Computed values

diamond cubic Si (Fd-3m), Zn substitutional neighboring a Li interstitial (Zn_Si–Li_i), charge 0, spin 1/2, about C1 symmetry, nucleus: Si with 3 Si at 2.33 to 2.37 Å, 1 Zn at 2.45 Å and 1 Li at 2.65 Å, 3.85 Å from the atom with the most spin | r2SCAN on HSE06 geometries (remark: probably depends on the cell's size) | spin density integrated over the atom's Voronoi cell: 0.083 electrons
hexagonal La2O3 (P-3m1), Y on La's site next to Y on La's site, charge -1, spin 1/2, about C1 symmetry, nucleus: Y with 7 O at 2.23 to 2.78 Å, part of the defect, 7.2 Å from the atom with the most spin | r2SCAN on HSE06 geometries (remark: the defect's images may have set the spin's place) | spin density integrated over the atom's Voronoi cell: 0.002 electrons
zinc-blende Si0.5Ge0.5, Se at the Si position (Se_Si), an ordered alloy, charge +1, spin 1/2, about Td symmetry, nucleus: Se with 4 Ge at 2.59 to 2.60 Å, part of the defect, 2.59 Å from the atom with the most spin | DFT-HSE06 | spin density integrated over the atom's Voronoi cell: 0.028 electrons | local s-channel spin population (PAW-sphere projection): 0.061 electrons | p contribution to the site's PAW-sphere spin magnetisation: -0.035 electrons | N_d↑ − N_d↓ in the atom's PAW sphere: 0.001 electrons
cubic Y2O3 (Ia-3), Ni at the Y position (Ni_Y), charge -2, spin 1/2, on the Y site with 6 O at a mean 2.28 Å, about C1 symmetry, nucleus: Y with 6 O at 2.21 to 2.35 Å, 3.21 Å from the atom with the most spin | DD-PBE0 on HSE06 geometries | spin density integrated over the atom's Voronoi cell: -0.013 electrons
C (Fd-3m), S substitutional neighboring a S substitutional (S_C–S_C), charge -1, spin 1/2, about Cs symmetry, nucleus: C with 3 C at 1.52 to 1.55 Å and 1 S at 2.10 Å, 2.1 Å from the atom with the most spin | r2SCAN on HSE06 geometries | spin density integrated over the atom's Voronoi cell: 0.105 electrons
HfO2 (Pca2_1), Ti at the Hf position (Ti_Hf), charge -1, spin 1/2, about C1 symmetry, nucleus: Hf with 7 O at 2.05 to 2.29 Å, 3.37 Å from the atom with the most spin | DD-PBE0 on HSE06 geometries (remark: the electron may be partly the host's own) | spin density integrated over the atom's Voronoi cell: 0.002 electrons
HfZrO4 (Pc), Al on Zr's site next to W on Hf's site, polar orthorhombic phase, Hf and Zr in alternate (001) planes, charge -1, spin 1, about C1 symmetry, nucleus: Hf with 7 O at 2.05 to 2.24 Å, 3.46 Å from the atom with the most spin | PBEsol on HSE06 geometries | spin density integrated over the atom's Voronoi cell: 0.005 electrons
alpha-quartz SiO2 (P3221), Ga on Si's site next to Zr on Si's site, charge 0, spin 1/2, about C1 symmetry, nucleus: Si with 4 O at 1.60 to 1.62 Å, 4.18 Å from the atom with the most spin | DD-PBE0 on HSE06 geometries (remark: HSE06, which gave the structure, may spread the hole too far) | spin density integrated over the atom's Voronoi cell: 0.000 electrons
4H-SiC (P6_3mc), S at the Si position (S_Si), 4H polytype, charge -1, spin 1/2, on the quasi-cubic site of Si, about Cs symmetry, nucleus: Si with 4 C at 1.88 to 1.89 Å, 3.47 Å from the atom with the most spin, mean of 2 alike | r2SCAN on HSE06 geometries | spin density integrated over the atom's Voronoi cell: 0.002 electrons
zircon-type HfSiO4, B at the Si position neighboring Y at the Hf position (B_Si–Y_Hf), charge -1, spin 1/2, about Cs symmetry, nucleus: O with 1 Si at 1.63 Å and 2 Hf at 2.12 to 2.24 Å, 4.56 Å from the atom with the most spin, mean of 2 alike | r2SCAN on HSE06 geometries | spin density integrated over the atom's Voronoi cell: 0.017 electrons
diamond-cubic Ge, Cu substitutional (Cu_Ge), at the measured lattice, charge -1, spin 1, about C3v symmetry, nucleus: Cu with 4 Ge at 2.31 to 2.35 Å, part of the defect and with the most spin | DD-PBE0 on HSE06 geometries (remark: the ground state is unsure; probably depends on the cell's size; sensitive to the k-mesh) | spin density integrated over the atom's Voronoi cell: 0.246 electrons
m-ZrO2, Tc at the Zr position (Tc_Zr), charge +1, spin 1, about C1 symmetry, nucleus: Zr with 7 O at 2.04 to 2.28 Å, 3.43 Å from the atom with the most spin | DFT-HSE06 | spin density integrated over the atom's Voronoi cell: 0.004 electrons | local s-channel spin population (PAW-sphere projection): 0.002 electrons | p contribution to the site's PAW-sphere spin magnetisation: 0.001 electrons | N_d↑ − N_d↓ in the atom's PAW sphere: 0.002 electrons
zinc-blende GaAs, Ga-on-As antisite neighboring O at the As position (Ga_As–O_As), charge 0, spin 1/2, about C1 symmetry, nucleus: Ga with 4 Ga at 2.37 to 2.50 Å, part of the defect and with the most spin | DD-PBE0 on HSE06 geometries | spin density integrated over the atom's Voronoi cell: 0.222 electrons
beta-Si3N4 (P6_3/m), Se at the N position (Se_N), charge -2, spin 1/2, on the N site with 3 Si at a mean 1.74 Å, about C1 symmetry, nucleus: Si with 4 N at 1.69 to 1.75 Å, 5.53 Å from the atom with the most spin | DFT-HSE06 (remark: this charge is never the stable one) | spin density integrated over the atom's Voronoi cell: 0.005 electrons | local s-channel spin population (PAW-sphere projection): 0.002 electrons | p contribution to the site's PAW-sphere spin magnetisation: 0.002 electrons
zinc-blende GaP (F-43m), Sb on Ga's site, charge -1, spin 1/2, about C3v symmetry, nucleus: P with 3 Ga at 2.33 to 2.34 Å, 2.99 Å from the atom with the most spin | PBEsol on HSE06 geometries | spin density integrated over the atom's Voronoi cell: 0.111 electrons
wurtzite AlN (P63mc), Hf on Al's site next to O on N's site, charge -1, spin 1/2, about Cs symmetry, nucleus: Al with 4 N at 1.86 to 1.90 Å, 3.32 Å from the atom with the most spin, mean of 2 alike | PBEsol on HSE06 geometries | spin density integrated over the atom's Voronoi cell: 0.007 electrons